First-principles data

r²SCAN gives half-Heusler TiPtSn (evaluated at temperature T = 600 K) a median free path (heat carriers) of 62 nm, a median speed (heat carriers) of 2.4 km/s and a median lifetime (heat carriers) of 22 ps.

r²SCAN gives rhombohedral calcium platinum oxide Ca2Pt3O8 (space group R-3m) (evaluated at temperature T = 600 K) a median free path (heat carriers) of 47 nm, a median speed (heat carriers) of 2.8 km/s and a median lifetime (heat carriers) of 15 ps.